First-principles data

monoclinic KAgCoBr5 in C2/c | r²SCAN+U+rVV10 | magnetic moment per atom 0.00 μ_B/atom
USnF6 in P2/c | r²SCAN+rVV10 | magnetic moment per atom 0.25 μ_B/atom